First-principles data

Formula, Symmetry, Case, Theory, Remark, Result
SrCa5Ag6, P2/m, "neutral Ca vacancy (site 2 of 3), 24-atom cell", OFR2, -, "near-Fermi-level density of states (DOS, window half-width ≈ 0.4 eV) 0.596 states/eV per atom"
Se8 Sn3 Zr1, #10, -, rVV10, doubtful: it relaxed to a cell whose proportions differ from the given one's by over 8%, volume 27.0 Å³ per atom